- α-cristobalite SiO2(101) with 4.9 Si-H per nm², etch step (*O)3SiH + H2O(g) → (*O)3Si(OH) + H2(g) (H2O replacing H), 1.63 nm² cell: HSE06-D3(BJ)//r2SCAN+rVV10 (remark: r2SCAN+rVV10 missed its lab check on barriers) activation barrier relative to the adsorbed reactants 1.64 eV, transition-state energy minus the sum of the isolated reactant energies 1.44 eV, reverse activation energy relative to the adsorbed products 2.45 eV, effective barrier (largest energy rise from an earlier to a later state along the pathway, including desorption) 1.64 eV